F-covered amorphous SiO2 (4.1 F atoms/nm²), etch step (*O)2SiF2 + Cl2(g) → (*O)SiClF2 + *OCl (Cl2 breaking the Si-O back bond; once the site has reacted with 1 HF), Si site, starting bonds (Å): F 1.56, F 1.57, O 1.60, O 1.60, cell 1.45 nm²; rev-vdW-DF2//r2SCAN+rVV10 (remark: not checked against measurements; one patch of a glass that a learned potential made; one site of one small amorphous model; the surface is metastable, as it has a lower form); adsorption energy before reaction (negative if bound): -0.24 eV; energy of reaction, separated reactants to product: 1.31 eV; ΔE_rxn (separated reactants → product, most favourable site found): 0.99 eV
hexagonal SiC (space group P6_3mc, hexagonal), Si-site N impurity at the basal 30° Shockley partial dislocation with C core, 4H polytype, Burgers vector 1/3⟨1-100⟩, line along ⟨11-20⟩, glide plane (0001), core structure: glide set, with its core atoms paired along the line, one defect per 12.3 Å of line; r²SCAN (remark: this method missed its lab check in Si); defect–dislocation binding energy at midgap E_F, q = 0 at the core and q = +1 in the bulk, positive for attraction: 1.78 eV; defect–dislocation binding energy for q = +1, positive for attraction: 1.05 eV; defect–dislocation binding energy for q = 0, positive for attraction: 1.80 eV; defect–dislocation binding energy for q = -1, positive for attraction: 1.92 eV
MoO2Cl2 adsorbed on Si(100)-(2×1), with one Br on each dimer atom, coverage 0.85 per nm², intact; r2SCAN+rVV10 (remark: at best metastable, as a reacted form is lower in r2SCAN+rVV10); energy cost of deforming the surface to its adsorbed geometry: 0.00 eV; deformation energy of the adsorbate: 0.00 eV; interaction energy between the deformed adsorbate and the deformed surface: -0.34 eV; ΔE_c,nl on adsorption (nonlocal dispersion term): -0.23 eV; ΔZPE_ads: 0.01 eV; highest harmonic wavenumber of the adsorbate: 1032 cm-1
breaking of the Si–O linkage by HF in water for phosphosilicate glass modeled as the Si(OH)3-OPO(OH)2 cluster, 3 additional explicit H₂O, etchant at 1 mol L⁻¹, associative reaction path; LC-ωPBE-D3(BJ)/SMD//B3LYP-D4 (remark: this method missed its lab check); G(adduct intermediate) − G(separated reactants) at 25 °C: -20.8 kJ mol⁻¹
rutile GeO2 (space group P4_2/mnm, tetragonal), Ge-site Fe, charge +1, spin 3/2, about D2h symmetry, nucleus: Fe with 6 O at 1.84 to 1.88 Å, part of the defect and with the most spin; HSE06 (remark: transition-metal guests' couplings missed their lab check; the orbital term is left out, and may be large); ⁵⁷Fe hyperfine principal value of smallest magnitude: -12.5 MHz; ⁵⁷Fe principal HFCC (middle of the three by magnitude): -14.8 MHz; principal ⁵⁷Fe hyperfine coupling constant of largest magnitude: -15.6 MHz; core-polarization contribution to the ⁵⁷Fe isotropic hyperfine coupling constant: -32.8 MHz
anatase TiO2, Ti-site Sc, total magnetization (μB): 1 for q = 0, 0 for q = -1; HISS (remark: the same atoms are lower as another defect; such values missed their lab check); PL FWHM (0 K, electron capture, initial charge 0): 0.65 eV
the reaction AlH(acac)* → AlH* + acac* on Al/Ru-terminated RuAl(110), acac: acetylacetonate; harmonic transition-state theory on r2SCAN+rVV10//rev-vdW-DF2 (remark: the same calculation in rev-vdW-DF2 missed its lab check on barriers; DFT didn't follow the whole path; the slab's lower magnetic state isn't used); log10 of the rate constant of the forward reaction in s⁻¹ at 200 °C: -5.3; log10 of the rate constant of the forward reaction in s⁻¹ at 300 °C: -2.4; log10 of the rate constant of the forward reaction in s⁻¹ at 400 °C: -0.3; base-10 logarithm of the per-site reverse rate constant in s⁻¹ at 300 °C and unit coverages: 6.8
a-SiCN:H (21 at.% H, Si46N32C26H28), reaction Si-H + H2 → Si-H + H2 of one molecule with one Si-H bond, at a representative 1.49 Å Si–H bond, with the attacked Si coordinated by 1 H, 1 N and 2 C, and the leaving H by 1 Si; PBE0-D3(BJ) on r2SCAN+rVV10 geometries (remark: the glass is a bond-switching model; this glass's gap and easiest reactions may be those of defects); theoretical HOMO–LUMO gap at Γ of the initial molecule-free cell: 4.64 eV; theoretical E_g(Γ) of the cell in the reactant complex: 4.64 eV; theoretical zone-center band gap of the transition-state supercell: 4.56 eV; theoretical band gap E_g of the simulation cell (Γ point, product): 4.64 eV
Si–Si bond-breaking reaction between HF2⁻ and SiF3-Si(SiH3)2GeH3, a cluster model for SiGe, in water, 3 additional explicit H₂O, etchant at 1 mol L⁻¹, associative reaction path; ωB97M-V/C-PCM//B3LYP-D4 (remark: this method missed its lab check; in ωB97M-V/SMD it lies below a neighboring minimum, so is no barrier from that side); relative Gibbs energy of TS4 (hydrogen transfer, 25 °C, separated reactants taken as zero): -5.3 kJ mol⁻¹
zinc-blende GaAs (space group F-43m), As on Ga's site next to C on As's site, charge +1, atom: C with 1 As at 2.01 Å and 3 Ga at 2.12 Å, part of the defect; r²SCAN; ground-state Bader charge of C: -1.12 e
monoclinic HfO2 (space group P21/c), In on Hf's site next to interstitial Cu, in its lowest form at each charge; DD-r2SCAN (remark: not checked against measurements); lowest principal elastic dipole moment at charge 0 (positive sign: defect expands the lattice): 7.3 eV; second-largest principal component of the elastic dipole tensor for charge state 0 (positive if the defect expands the lattice): 9.4 eV; largest eigenvalue of the defect force-dipole tensor at charge 0 (positive when the defect expands the lattice): 14.4 eV
ZrSiO4 (space group I41/amd), La on Zr's site next to La on Zr's site, charge -1, spin 1/2, about Cs symmetry, nucleus: Zr with 8 O at 2.08 to 2.32 Å, 4.53 Å from the atom with the most spin; r2SCAN on HSE06 geometries; e²qQ/h (⁹¹Zr): -22.5 MHz; atomic spin population (Voronoi partitioning): -0.005 electrons
tetragonal Ta2Si (space group I4/mcm, tetragonal), freestanding [100]-oriented nanowire, 0.63 nm in diameter,, modeled as a periodic Ta8Si4 cell of 12 atoms; RPBE on rescaled r2SCAN geometries (remark: this method missed its lab check on elements' work functions); Φ: 3.77 eV
In-Zn-O in the amorphous phase (In:Zn at. ratio 1:1), O atom (bonded to 3 In and 1 Zn; 3.71 Å from the defect) at interstitial H (charge +1; as a hydroxyl; nearest metals Zn at 2.2 Å, In at 2.6 Å, In at 2.7 Å, In at 2.7 Å and In at 2.9 Å); r²SCAN (remark: not checked against measurements; a learned potential made the glass; without the cell's charged background, about 0.2 eV higher per unit of positive charge; with the core hole its sign may differ); O 1s BE shift (initial state only) vs. mean O BE of the defect-free film: -0.09 eV; initial-state contribution to the O 1s binding energy shift, referenced to the same atom with no defect present: -0.01 eV
theta-Al2O3, H interstitial, total magnetization (μB): 0 for q = +1, 1 for q = 0; DD-r2SCAN (remark: one charge is never the lowest (negative U); such values missed their lab check); vertical defect-to-conduction-band transition energy, initial charge 0: 6.68 eV; vertical emission energy for radiative hole capture at charge state 0: 1.97 eV
amorphous InGaZnO4 with a surface OH density of 6.9 nm⁻², band of the O-H stretch of weakly hydrogen-bonded OH bonded to Ga and In (one mode per cell) at the reacting site before the step O-H* + O-Si(SiCl3)Cl2* → (O)2Si(SiCl3)Cl* + HCl (earlier: Si2Cl6 binds at O-H and loses Cl as HCl; SiCl3 = trichlorosilyl), 1.2 nm² per periodic cell; r2SCAN+rVV10 (remark: such values missed their lab check in r2SCAN+rVV10; one small patch, and a learned potential made the glass; rough for a hydrogen-bonded group); anharmonic frequency (Morse estimate): 3515 cm-1
antiparallel bilayer of H-WTe2 in AbA BaB stacking, registry given bottom first, anions in caps; rev-vdW-DF2 with spin-orbit coupling (remark: not checked against measurements); absolute K-point VBM position (referenced to the vacuum above): -4.652 eV; contribution of layer 1 from the bottom to the valence band maximum: 50 %; contribution of layer 2 from the bottom to the valence band maximum: 50 %; E_C − E_vac,top at 0.60 of the Γ→K path: -3.855 eV; proportion of the conduction-band-edge state localised in layer 1 from the bottom: 50 %; proportion of the conduction-band-edge state localised in layer 2 from the bottom: 50 %
hexagonal TaSi2 (space group P6_222, hexagonal), unsupported 1.09-nm-thick nanosheet with (0001) faces, made, thickness of 5 atomic planes; PBEsol + non-self-consistent spin-orbit coupling on rescaled r2SCAN geometries; density of states at the Fermi level: 0.741 states/(eV atom)
a-Al2O3/a-InGaZn4O7 stack, O atom (bonded to 1 W at 1.81 Å and 1 Zn at 1.98 Å with an angle of 145°; bonded to the added W; 1.4 Å into the amorphous InGaZn4O7 from the interface) at W on Zn's site with added H (charge +5; 1.9 Å into the amorphous InGaZn4O7 from the interface) in a stack; r2SCAN ΔSCF on HSE06 geometries (remark: atoms' shifts narrowly missed their lab check; one small model of the interface; includes a wider rearrangement of the stack; an unsure alignment); O 1s chemical shift from the average binding energy in the bulk-like region of the amorphous InGaZn4O7 in the absence of the defect: 1.18 eV
clean Ge(100)-p(2×2) surface with asymmetric dimers, Si atom (bonded to N and 3 C; one of 2 alike) of intact adsorbed SiMe3(NHSiMe3), θ = 0.78 nm⁻²; HSE06 ΔSCF on r2SCAN+rVV10 geometries (remark: its lab check passed, but had no case like this); Si 2p3/2 core-level binding energy (CLBE, from the surface's pre-adsorption vacuum level, aligned to one measured peak): 106.11 eV
AlH(CH3) adsorbate on the Al termination of Al3Ti(110) with an existing CH3CH(CH3)O adlayer (3.6 CH3CH(CH3)O nm⁻²), slab cell with a surface area of 1.4 nm²; r2SCAN+rVV10//rev-vdW-DF2 (remark: the same calculation in rev-vdW-DF2 missed its lab check on clean surfaces; the layer rearranges into a higher form than its reference, and a lower one may exist); formation energy with respect to solid Al and gas-phase CH4: -0.46 eV; adsorption energy relative to that on the clean surface (positive = destabilized): -0.24 eV
free-standing HfO2 slab (parent phase: tetragonal P42/nmc, orientation: (101), cation layers: 6), indexed to 3.6 Å × 3.6 Å × 5.2 Å, 2 H2O adsorbed on either face, 2 Gd for Hf with 1 O vacancy per 45 Å² of cell area, dopants mid-slab; r2SCAN+rVV10 (remark: not checked against measurements; the doped film is only metastable; sensitive to the arrangement of H; the k-mesh can miss a band edge; 4f levels left out); ionisation potential at the surface with the higher vacuum level before doping: 6.94 eV; IE on the side of the slab with the lower vacuum level before doping: 6.03 eV; EA of the face with the higher vacuum level before doping: 3.04 eV; χ, face with the lower vacuum level pre-doping: 2.12 eV; theoretical bandgap energy (counting any surface states): 3.91 eV
the reaction Mo((CH3)3CN)2(N(CH3)2)2* → Mo(CH3C(CH2)(CH3)N)((CH3)3CN)(N(CH3)2)2* + H* on Mo(321) precovered with 16.2 B per nm², 1.67 nm² cell; optB88-vdW//rev-vdW-DF2 (remark: the same calculation in rev-vdW-DF2 missed its lab check on clean surfaces' barriers; the barrier may be far too high, as the path may not begin at the reactant's lowest pose); transition-state energy relative to the gas-phase reactant: -2.89 eV
H at an interstitial site of a-InGaSnZnO (In:Ga:Sn:Zn = 2:1:1:2), site average; HSE06 (relaxed in HSE06) + transition-state theory with r2SCAN prefactors (remark: a learned potential made the glass; not checked against measurements; only 9 of 18 sites gave a value; in r2SCAN it would probably ionise first at some sites; a larger cell would probably lower r2SCAN's barrier at most sites); log10 of the hop rate (s⁻¹) for the lowest-barrier jump of metal-bound H to form a hydroxyl, charge state -1, 100 °C: -1.2; log10 of the hop rate (s⁻¹) for the lowest-barrier jump of metal-bound H to form a hydroxyl, charge state -1, 250 °C: 2.9; log10 of the hop rate (s⁻¹) for the lowest-barrier jump of metal-bound H to form a hydroxyl, charge state -1, 400 °C: 5.3